[DFT-PBEsol] CdAgAsO4 (Cmcm): mass density = 6.362 g/cc, mean nearest-neighbor separation = 1.868 Å, a-axis lattice constant = 5.749 Å, unit-cell parameter b = 9.339 Å, c = 6.984 Å, mean separation ⟨d⟩ between arsenic and its 4 closest neighbors = 1.724 Å
[DFT-PBEsol] CsScBrCl2 (P4/mmm): mass density = 3.949 g/cc, mean nearest-neighbor separation = 2.778 Å, a-axis lattice constant = 5.082 Å, c = 5.352 Å, mean separation ⟨d⟩ between bromine and its 2 closest neighbors = 2.676 Å, mean separation ⟨d⟩ between chlorine and its 2 closest neighbors = 2.541 Å